the decomposition of chemisorbed or physisorbed CH3C(O)CC(CH3)O to surface-bound CH3CCC(CH3)O and O on Co/Si-terminated CoSi2(110) was studied in rev-vdW-DF2, where its length of the breaking C-O bond in the transition state equals 1.72 Å, its magnitude of the imaginary frequency at the transition state in the rigid-slab approximation equals 345 cm-1, its Bader charge on the adsorbate in the transition state (net) equals -2.14 e and its ZPE correction to E_a,fwd equals -0.05 eV. Within rev-vdW-DF2, *HCHO → *CH2 + *O on CO*-precovered Rh(111), 9.9 CO* nm⁻² (lateral cell area: 1.01 nm²) is found to have a length of the breaking C-O bond in the transition state of 2.19 Å, a magnitude of the imaginary frequency at the transition state in the rigid-slab approximation of 359 cm-1, a Bader charge on the adsorbate in the transition state (net) of -0.53 e and a ZPE correction to E_a,fwd of -0.06 eV.